First-principles data

bare Cu(100) substrate, ordered monolayer of the thiol C12H26S (R-SH → RS* + ½ H2, R = dodecyl), coverage 4.51 molecules nm⁻², 2 per surface cell by BEEF-vdW on rev-vdW-DF2 geometries (remark: not checked against measurements) → work function of the uncoated surface 4.73 eV